Computed values

When ReAlB4 (P6/mmm) is calculated with hybrid DFT (HSE06), the formation enthalpy is 0.07 eV/atom.
When TiRhCuGa (No. 216) is calculated with MACE-MPA-0 (machine-learned potential), the formation enthalpy is -0.53 eV/atom.
We ran DFT-PBEsol on ZrHf3C4 (No. 47) and found that its formation enthalpy is -0.99 eV/atom.
When GeSnS2 (No. 38) is calculated with rVV10, the formation enthalpy is -0.48 eV/atom.
When BaSiTe3 (No. 2) is calculated with DFT-PBEsol, the formation enthalpy is -0.72 eV/atom.
We ran hybrid DFT (HSE06) on ZrRhPtAu (No. 47) and found that its formation enthalpy is -0.93 eV/atom.
We ran DFT (r2SCAN) on BeAlB (No. 216) and found that its formation enthalpy is -0.09 eV/atom.
We ran OFR2 on Ta2NbN3 (No. 46) (remark: doubtful: it includes the strain energy of another functional's geometry) and found that its formation enthalpy is -1.40 eV/atom.
When BaAg2PtSi (No. 107) is calculated with DFT (r2SCAN), the formation enthalpy is -0.40 eV/atom.
When Ba2IrCu (No. 38) is calculated with AM05, the formation enthalpy is 0.00 eV/atom.
When MgHg4S3Te2 (No. 160) is calculated with DFT (LDA) (remark: doubtful: it includes the strain energy of another functional's geometry), the formation enthalpy is -0.29 eV/atom.
When Cu3InSb (P-6m2) is calculated with MACE-MPA-0 (machine-learned potential), the formation enthalpy is 0.13 eV/atom.
When AlGaNAs (Pmc21) is calculated with r2SCAN+rVV10 (remark: doubtful: it includes the strain energy of another functional's geometry), the formation enthalpy is -0.62 eV/atom.
When CoNi2AgAl4 (No. 123) is calculated with DFT-PBEsol, the formation enthalpy is -0.45 eV/atom.
We ran PBEsol+D3(BJ) on Be2Cd2SeTe3 (No. 42) (remark: doubtful: it includes the strain energy of another functional's geometry) and found that its formation enthalpy is -0.30 eV/atom.
When LaAuTe2 (No. 58) is calculated with BEEF-vdW, the formation enthalpy is -1.00 eV/atom.
We ran DFT (r2SCAN) on Ca2CoPtN (No. 123) and found that its formation enthalpy is -0.71 eV/atom.
When La3BiAs2 (No. 71) is calculated with vdW-DF-cx (remark: doubtful: it includes the strain energy of another functional's geometry), the formation enthalpy is -1.37 eV/atom.
We ran DFT (r2SCAN) on SrAlGaS2Se2 (No. 40) and found that its formation enthalpy is -1.45 eV/atom.
When Nb5Pb3 (No. 65) is calculated with hybrid DFT (HSE06), the formation enthalpy is 0.19 eV/atom.
We ran BEEF-vdW on Ta3NbAs4O4 (No. 1) and found that its formation enthalpy is -1.23 eV/atom.
When SnGeSi4 (No. 156) is calculated with optB88-vdW (remark: doubtful: it includes the strain energy of another functional's geometry), the formation enthalpy is 0.12 eV/atom.
We ran N12 on Zr3CuAu5Al3 (No. 44) and found that its formation enthalpy is -0.47 eV/atom.
We ran PET-MAD-S 1.6 (machine-learned potential) on TiTaWPt (F-43m) and found that its formation enthalpy is -0.41 eV/atom.